Simulation summary

When triclinic InAgGeTe₃S (space group P1, No. 1) is calculated with PBEsol (remark: doubtful), the mean electronic relative permittivity is 11.40 and the long-wavelength refractive index (mean over directions) is 3.377.
When Na3LiCl3Br (space group P4/mmm) is calculated with LDA, the mean electronic relative permittivity is 2.779, the long-wavelength refractive index (mean over directions) is 1.667 and the birefringence (extraordinary less ordinary index) is 0.001.
When trigonal LaSrNaBr₆ (space group P3, No. 143) is calculated with GAM, the mean electronic relative permittivity is 4.094, the long-wavelength refractive index (mean over directions) is 2.023 and the birefringence (extraordinary less ordinary index) is 0.067.
We ran PBEsol on orthorhombic In₅P₃S₃ (space group Pmm2, No. 25) (remark: doubtful) and found that its mean electronic relative permittivity is 8.350 and its long-wavelength refractive index (mean over directions) is 2.890.
When MgAl2Se2S2 (space group P2) is calculated with r²SCAN+D3(BJ)-ATM, the mean electronic relative permittivity is 4.607 and the long-wavelength refractive index (mean over directions) is 2.147.
When CdSnO3 (space group P21/m) (-2.25% uniaxial strain along [010], other dimensions held) is calculated with PBEsol (remark: doubtful), the mean electronic relative permittivity is 4.547 and the long-wavelength refractive index (mean over directions) is 2.132.
When monoclinic BiSrF₅ (space group C2/c, No. 15) is calculated with PBEsol, the mean electronic relative permittivity is 3.019 and the long-wavelength refractive index (mean over directions) is 1.738.
We ran PBEsol on CsAlC2O6 (space group R-3) and found that its mean electronic relative permittivity is 2.697, its long-wavelength refractive index (mean over directions) is 1.642 and its birefringence (extraordinary less ordinary index) is -0.139.
As measured, unstrained MgTiO3 (geikielite (hexagonal), R-3) has a refractive index of 2.19 (mean index). We ran N12 on ilmenite-type magnesium titanium trioxide (-2.4% axial strain in the [11̄00] direction) and found that its mean electronic relative permittivity is 4.672 and its long-wavelength refractive index (mean over directions) is 2.162.
We ran PBEsol on rhombohedral BiZn₂SbO₆ (space group R3̄, No. 148) and found that its mean electronic relative permittivity is 5.171, its long-wavelength refractive index (mean over directions) is 2.274 and its birefringence (extraordinary less ordinary index) is 0.115.
We ran r2SCAN on In2GaAlSb4 (space group I-4) (remark: doubtful) and found that its mean electronic relative permittivity is 13.82 and its long-wavelength refractive index (mean over directions) is 3.718.
We ran PBEsol on rhombohedral Ba₂NI (space group R3̄m, No. 166) (remark: doubtful) and found that its mean electronic relative permittivity is 6.208 and its long-wavelength refractive index (mean over directions) is 2.492.
We ran PBEsol on monoclinic InRb₂CsBr₃Cl (space group Pm, No. 6) ((001) in-plane biaxial strain of +1.6%) and found that its mean electronic relative permittivity is 3.072 and its long-wavelength refractive index (mean over directions) is 1.753.
We ran LDA on cubic SnSrBr₆ (space group Fm3̄m, No. 225) (remark: doubtful) and found that its mean electronic relative permittivity is 3.444 and its long-wavelength refractive index (mean over directions) is 1.856.
We ran HLE16 on Rb2Li2ThO4 (space group C2/m) and found that its mean electronic relative permittivity is 2.788 and its long-wavelength refractive index (mean over directions) is 1.670.
When trigonal WMoInKO₈ (space group P3m1, No. 156) is calculated with PBEsol, the mean electronic relative permittivity is 3.031, the long-wavelength refractive index (mean over directions) is 1.741 and the birefringence (extraordinary less ordinary index) is -0.056.
When Ba3CaSe4 (space group P4/mmm) is calculated with r²SCAN+D3(BJ), the mean electronic relative permittivity is 4.847, the long-wavelength refractive index (mean over directions) is 2.202 and the birefringence (extraordinary less ordinary index) is 0.002.
In the lab, InAuTe2 (amorphous) shows a refractive index of 3.8 (film, at 650 nm). We ran PBEsol on tetragonal InAuTe₂ (space group I4̄2m, No. 121) (remark: doubtful) and found that its mean electronic relative permittivity is 9.970 and its long-wavelength refractive index (mean over directions) is 3.157.
We ran r2SCAN on RbHCl2 (space group I4/mcm) and found that its mean electronic relative permittivity is 2.405, its long-wavelength refractive index (mean over directions) is 1.551 and its birefringence (extraordinary less ordinary index) is -0.110.
We ran r²SCAN+D4 on monoclinic CdZnMg₄S₆ (space group C2/m, No. 12) and found that its mean electronic relative permittivity is 5.741 and its long-wavelength refractive index (mean over directions) is 2.396.
We ran PBEsol on MgZnCuInS4 (space group I-4) (+2.25% shear strain between [001] and [110]) (remark: doubtful) and found that its mean electronic relative permittivity is 7.014 and its long-wavelength refractive index (mean over directions) is 2.648.
When tetragonal NbCsNa₂O₄ (space group I4̄2m, No. 121) is calculated with LDA, the mean electronic relative permittivity is 3.015, the long-wavelength refractive index (mean over directions) is 1.736 and the birefringence (extraordinary less ordinary index) is 0.017.
We ran r2SCAN on triclinic TlCs₄I₃Cl₂ (space group P1, No. 1) and found that its mean electronic relative permittivity is 2.780 and its long-wavelength refractive index (mean over directions) is 1.667.
We ran AK13 on orthorhombic Au₂Cs₄SbP (space group Amm2, No. 38) and found that its mean electronic relative permittivity is 5.188 and its long-wavelength refractive index (mean over directions) is 2.278.